(0001)-oriented La2Po3 surface (R-3m) | r2SCAN meta-GGA | surface energy: 0.04 J/m2
Hg2Sc3Hf3SnN5 (P3m1), (0001) surface | r2SCAN meta-GGA | surface energy: 0.45 J/m2
(210)-oriented RbLaTi2O6 surface (Pm-3m) | r²SCAN+rVV10 | surface energy: 1.36 J/m2
thallium iridate (Tl2Ir2O7) (Imma), (031)-oriented surface | r2SCAN meta-GGA | surface energy: 1.12 J/m2
(041)-oriented Pb2InTe2Br surface (Cmcm) | r²SCAN+rVV10 | surface energy: 0.29 J/m2
(11-2)-oriented GdBi7MnGe7Te20 surface (Cm) | r²SCAN+rVV10 | surface energy: 0.38 J/m2
(110)-oriented Mg4Sc5In3S16 surface (P2) | r²SCAN+rVV10 | surface energy: 0.72 J/m2
(110)-oriented Ag7CrO12 surface (F-43m), ISPIN = 1 | r2SCAN meta-GGA | surface energy: 0.64 J/m2